Calculations on the (F(O) + Al(Hf)) complex in ferroelectric orthorhombic hafnium dioxide (charge -1, spin 1/2, on the O site with 3 Hf at a mean 2.10 Å, about C1 symmetry, nucleus: F with 1 Al at 1.94 Å and 2 Hf at 2.40 to 2.47 Å, part of the defect, 2.47 Å from the atom with the most spin) with HSE06 (remark: this charge is never the stable one; the electron may be partly the host's own; in a test radical the isotropic part was over 25% off the all-electron value) yield a ¹⁹F principal hyperfine coupling constant (smallest in magnitude) of 221 MHz, a principal fluorine-19 hyperfine coupling of intermediate magnitude of 221 MHz, a largest-magnitude principal value of the ¹⁹F hyperfine tensor of 304 MHz and a core-electron contribution A1c to the ¹⁹F Fermi contact term of -13.5 MHz.